With r2SCAN, we obtain for the O atom (of those within 4 Å) whose 1s level changes most at an O vacancy holding one H (charge -1; with two electrons trapped on metals) in amorphous In-Ga-Zn oxide (In:Ga:Zn = 2:1:2) (remark: such values missed their lab check; a learned potential made the glass; most sites may ionize in a larger cell; some sites aren't minima in HSE06; some sites include a lasting rearrangement of the glass; most sites are probably less stable than at charge +1) a size of the quadrupole coupling C_Q of ¹⁷O (mean over 25 sites) of 3.49 MHz, a size of the quadrupole coupling C_Q of ¹⁷O (lowest of 25 sites) of 1.47 MHz, a size of the quadrupole coupling C_Q of ¹⁷O (highest of 25 sites) of 6.30 MHz, a scatter (1σ) of the size of the quadrupole coupling C_Q of ¹⁷O (over 25 sites) of 1.18 MHz, a size of the quadrupole coupling C_Q of ¹⁷O (mean over the 3 sites where it's bonded to 3 In and 1 Zn) of 2.07 MHz and a size of the quadrupole coupling C_Q of ¹⁷O (mean over the 3 sites where it's bonded to 1 In, 1 Ga and 1 Zn) of 4.49 MHz.

Calculations on the O atom (of those within 4 Å) whose 1s level changes most at interstitial H (charge -1) in amorphous Ga2O3 with r2SCAN (remark: such values missed their lab check; a learned potential made the glass; some sites aren't minima in HSE06; some sites include a lasting rearrangement of the glass; most sites probably have a lower form) yield a size of the quadrupole coupling C_Q of ¹⁷O (mean over 33 sites) of 4.69 MHz, a size of the quadrupole coupling C_Q of ¹⁷O (lowest of 33 sites) of 2.13 MHz, a size of the quadrupole coupling C_Q of ¹⁷O (highest of 33 sites) of 6.43 MHz and a scatter (1σ) of the size of the quadrupole coupling C_Q of ¹⁷O (over 33 sites) of 1.06 MHz.

Calculations on a hydroxyl's O at interstitial H (charge +1) in amorphous In-Zn oxide (In:Zn = 1:5) with HSE06 on r²SCAN geometries (remark: such values missed their lab check; a learned potential made the glass; some sites include a lasting rearrangement of the glass) yield a size of the quadrupole coupling C_Q of ¹⁷O (mean over 27 sites) of 4.88 MHz, a size of the quadrupole coupling C_Q of ¹⁷O (lowest of 27 sites) of 2.86 MHz, a size of the quadrupole coupling C_Q of ¹⁷O (highest of 27 sites) of 7.19 MHz, a scatter (1σ) of the size of the quadrupole coupling C_Q of ¹⁷O (over 27 sites) of 1.35 MHz, a size of the quadrupole coupling C_Q of ¹⁷O (mean over the 6 sites where it's bonded to 1 In and 2 Zn) of 4.53 MHz and a size of the quadrupole coupling C_Q of ¹⁷O (mean over the 19 sites where it's bonded to 3 Zn) of 5.01 MHz.

Calculations on the O atom (of those within 4 Å) whose 1s level changes most at an O vacancy holding two H (charge 0) in amorphous multicomponent oxide with In, Ga and Zn cations in a mole ratio of 2:3:1 with HSE06 on r²SCAN geometries (remark: such values missed their lab check; a learned potential made the glass; some sites include a lasting rearrangement of the glass) yield a size of the quadrupole coupling C_Q of ¹⁷O (mean over 8 sites) of 4.19 MHz, a size of the quadrupole coupling C_Q of ¹⁷O (lowest of 8 sites) of 1.94 MHz, a size of the quadrupole coupling C_Q of ¹⁷O (highest of 8 sites) of 5.93 MHz and a scatter (1σ) of the size of the quadrupole coupling C_Q of ¹⁷O (over 8 sites) of 1.46 MHz.